CaMnSn in P4/nmm | DFT-PBEsol (remark: not the ground state) | DOS within ~0.2 eV of EF: 0.777 states/eV per atom | spin polarization ratio near the Fermi energy: -20.20 % | largest on-site spin moment: 3.475 Bohr magnetons
TaWMoP3 in Amm2 | DFT-PBE (remark: doubtful: it includes the strain energy of another functional's geometry) | ΔEf: -0.65 eV atom⁻¹
chalcopyrite zinc tin diarsenide(1 1 0) slab in I-42d, film thickness 10.3 Å | SCAN | E_vac − E_CBM: 4.58 eV
InGaTe2 in P-6m2, neutral gallium vacancy, calculated in a cell of 32 atoms | PBE+D3(BJ) | mean outward NN displacement Δr around the defect: -0.517 Å | maximum change in position of a host atom: 1.251 Å
WMoN2 in P3m1 | DFT-PBE | DOS within ~0.2 eV of EF: 0.677 states/eV per atom | average vF: 3.524 10⁵ m/s | arithmetic mean of the Voigt and Reuss shear moduli: 74.31 GPa | modulus of elasticity (Hill average): 204.7 GPa | elastic constant C11: 346.3 GPa | elastic constant C12: 191.5 GPa
WMoGe2Si2 in C2/m, (100) surface, 4.0 Å film | PET-MAD-S 1.6 (machine-learned potential) | surface energy γ: 1.61 J/m2
beta-tin Si in I41/amd, (110) surface, 16.9 Å film | WC | work function φ: 4.78 eV; vs expt.: Si (Fd-3m): work function 4.7 eV (single crystal, (110) face, clean reconstructed surface)
HInO2(1 0 0) slab in Pmn21, film thickness 8.1 Å | DFT (LDA) | ionization energy: 6.50 eV
Sn2SeS3, free-standing 2D crystal | RPBE+D3 (remark: doubtful: it includes the strain energy of another functional's geometry) | mixing energy relative to isostructural SnSe2 and SnS2 sheets: 4.450 meV/atom
Zr2Si in I4/mcm, (101) surface, 4.1 Å film | DFT-PBEsol | average nearest-neighbor distance: 2.679 Å | distance between the top and bottom atomic planes of the slab: 2.582 Å | shortest interatomic distance d_min: 2.561 Å
CdZnTe2 in P-4m2 | DFT-HSE06 | calculated energy band gap: 1.58 eV
hexagonal gallium monosulfide, free-standing 2D crystal, 3 monolayers | PBE+D3(BJ) | conduction-band effective mass: 0.51 mₑ